Computed values

Crystal & Symmetry & Theory & Enthalpy of formation [eV per atom] & experiment \\
\hline
orthorhombic AlHMn2O6 & Pmn2_1 & DFT-r2SCAN & -2.19 & - \\
triclinic F8PdZr & P-1 & r2SCAN+rVV10 & -2.71 & - \\
trigonal Bi3In3Na2 & P3m1 & DFT-r2SCAN & -0.24 & - \\
SrCaZnGeS5 & Pbca & DFT-r2SCAN & -1.44 & - \\
B27 iron monoboride & - & DFT-r2SCAN & -0.25 & formation enthalpy -71.13 kJ/mol (298 K) \\
triclinic FeLa2S4 & P-1 & r2SCAN+rVV10 & -1.91 & - \\
Mg3ZrO5 & Pca21 & DFT-r2SCAN & -3.18 & - \\
tetragonal BiIrO6Sc & P4_2nm & r2SCAN+rVV10 & -1.78 & - \\
monoclinic Cu2O4Ti & P2 & DFT-r2SCAN & -1.83 & - \\
CuPtMo2S6 & P2/m & r2SCAN+rVV10 & -0.69 & - \\
tetragonal AlHfPt4 & P4/mmm & DFT-r2SCAN & -1.10 & - \\
triclinic Ca3GaLaSb4 & P-1 & DFT-r2SCAN & -1.09 & - \\